Computed values

Calculations on NiAl2O4 (nickel aluminum oxide) (space group I4_1/amd, tetragonal) with r2SCAN (remark: doubtful: the cells may be in different spin or electronic states, so their differences needn't come from the stated change) yield an electronic density of states near the Fermi level (within about 0.4 eV) of 0.433 states/eV per atom. Calculations on the ScPdSi (001) surface (space group Pnma, orthorhombic) (7.5 Å thick film) with r2SCAN+SOC yield an electronic density of states near the Fermi level (within about 0.2 eV) of 0.781 states/eV per atom. Calculations on the (010) surface of CsGaCl3 (space group P-1) (6.6 Å film) with r2SCAN yield an E_vac − E_VBM of 6.09 eV. Calculations on the Cu2AlTeSe2 (100) surface (space group Cmc2_1, orthorhombic) (11.8 Å thick film) with HSE06 (remark: doubtful: it includes the strain energy of another functional's geometry) yield a surface formation energy of 0.25 J/m2. Calculations on a neutral As vacancy (V_{As}) in Rb2NaAsF6 (space group Fm-3m, cubic) (40-atom supercell, elemental reference states) with LDA (remark: doubtful: it includes the strain energy of another functional's geometry) yield a formation energy E_f of 5.91 eV. With PBEsol, we obtain for Br incorporated on the Se sublattice (Br_{Se}) in a sheet of NiSe2 (nickel diselenide) (5.56% Br-doped) a net magnetic moment of the simulation cell (spin only) of 1 μ_B and a maximum spin magnetic moment on a single atom of 0.200 μ_B. Calculations on the HfTi2MoN4 (11-20) surface (space group P-3m1, trigonal) (5.9 Å thick film) with PET-OMAD-S (machine-learned potential) (remark: doubtful: the cells may differ in a second way, such as a distortion that only some of them made, so their differences needn't come from the stated change) yield a surface formation energy of 2.14 J/m2. Calculations on the ordered AgTe0.5S0.5 (100) surface (space group Cmc2_1, orthorhombic) (8.9 Å thick film) with LDA yield an E_vac − E_VBM of 5.11 eV. With PBEsol+DMFT, we obtain for the MnCo2Ga8 (110) surface (space group Cmmm, orthorhombic) (12.8 Å thick film) a largest paramagnetic-state d-shell local moment at long times of 1.410 μ_B, a max. d-shell μ_inst of 2.315 μ_B and a quasiparticle mass enhancement 1/Z of 1.928. Calculations on Cl incorporated on the Ge sublattice (Cl_{Ge}) in pyrite-type GeN2 (1 out of 8) with PBEsol (remark: doubtful: the moment doesn't fit the electron count, so bands are partly filled on this k-mesh) yield a net magnetic moment of the simulation cell (spin only) of 0.776 μ_B and a maximum spin magnetic moment on a single atom of 0.243 μ_B. Calculations on the YNi2Ga (10-10) surface (space group P6_3/mmc, hexagonal) (10.6 Å thick film) with PBEsol yield a surface formation energy of 2.05 J/m2. Calculations on a film with its surfaces parallel to the (010) planes of AgAuCuSn (roughly 9 angstroms thick, using the ordered phase's crystallographic axes, outermost silver atoms replaced by nickel) with r2SCAN yield a work function of 4.63 eV. Calculations on the (110) surface of AgAt (space group F-43m) (7.0 Å film) with HLE17 yield an E_vac − E_VBM of 6.96 eV. Measurements on Sb2S3 (orthorhombic, Pnma) find a band gap of 1.72 eV (298 K, direct). With HSE06+D3(BJ), we obtain for Sb2S3 (antimony sulfide) (space group P-1, triclinic) a calculated largest gap near E_F of 2.581 eV and a calculated energy of the lowest unoccupied state relative to the highest occupied state of 2.581 eV. With r2SCAN, we obtain for a film with its surfaces parallel to the (001) planes of CaPtH4 (roughly 10 angstroms thick, using the ordered phase's crystallographic axes, outermost hydrogen atoms replaced by fluorine) an E_vac − E_VBM of 4.98 eV. With BEEF-vdW, we obtain for Pd incorporated on the Rh sublattice (Pd_{Rh}) in IrRhNi2 (space group I-4m2, tetragonal) (1 out of 9) an electronic density of states near the Fermi level (within about 0.4 eV) of 1.417 states/eV per atom. With r2SCAN, we obtain for In incorporated on the Si sublattice (In_{Si}) in ZrNi2Si2 (space group I4/mmm, tetragonal) (1 out of 10) a substitution energy of 2.42 eV. Calculations on SrCaZr2O6 (space group I-42m) with PBEsol yield a cell volume per atom of 13.3 Å³/atom. With HSE06, we obtain for Nb8Mn5Fe3 (space group Pm-3m, cubic) a calculated bandgap of 0.00 eV. With optB88-vdW, we obtain for the Na2InGaSe4 (100) surface (space group I-4, tetragonal) (13.4 Å thick film) a calculated direct band gap of 1.364 eV. Calculations on the Pb3SnSe4 (010) surface (space group C2/m, monoclinic) (4.3 Å thick film) with r2SCAN yield an average distance from each atom to its closest neighbor of 2.794 Å, a slab thickness between the outermost nuclei of 2.151 Å and a separation of the closest pair of atoms of 2.734 Å. Calculations on the KCuFCl2 (100) surface (space group I4/mcm, tetragonal) (10.5 Å thick film) with HSE06 yield a work function of 6.67 eV. Calculations on the Nb4Ru5Co (110) surface (space group C2/m, monoclinic) (11.9 Å thick film) with HSE06 yield a calculated bandgap of 0.00 eV. With optB88-vdW, we obtain for a neutral Pd-on-Sn antisite (Pd_{Sn}) (site 2 of 2) in TiPd12Sn3 (space group P4/mmm, tetragonal) (32 atoms/cell) an electronic density of states near the Fermi level (within about 0.4 eV) of 0.583 states/eV per atom. Calculations on Cd4La3GdPd8 (space group R-3m, rhombohedral) with MACE-MPA-0 (machine-learned potential) yield a K_0 of 65 GPa. With r2SCAN, we obtain for Al3Ga3P5As (space group P1, triclinic) a calculated bandgap of 1.80 eV. With r2SCAN, we obtain for S incorporated on the Se sublattice (S_{Se}) in ordered BaSe0.5Te0.5 (space group Pmmn, orthorhombic) (1 out of 8) a unit-cell edge length a of 4.815 Å, a cell parameter along the b axis of 6.872 Å, a length of lattice vector c of 9.698 Å, an avg. dopant–NN distance (6 neighbors) of 3.317 Å and a volume change per atom of -0.560 %. With LAK, we obtain for the PtPdTe2Se2 (010) surface (space group Pc, monoclinic) (19.6 Å thick film) a work function of 4.48 eV. Calculations on a neutral H interstitial (H_{i}) in Sc3N2 (space group P-3m1, trigonal) (35 atoms/cell) with optB88-vdW yield an electronic density of states near the Fermi level (within about 0.4 eV) of 0.412 states/eV per atom. With MACE-MPA-0 (machine-learned potential), we obtain for CaNiAsN (space group P4/nmm) a ΔH_f of -0.69 eV per atom. Calculations on a film with its surfaces parallel to the (001) planes of Y4Ga2N (ca. 15 Å thick, in the ordered crystal's own setting) with HSE06 yield a work function of 2.82 eV. With PBEsol, we obtain for Lu incorporated on the Yb sublattice (Lu_{Yb}) in C15 YbIr2 (1 out of 8) an electronic density of states near the Fermi level (within about 0.4 eV) of 0.806 states/eV per atom.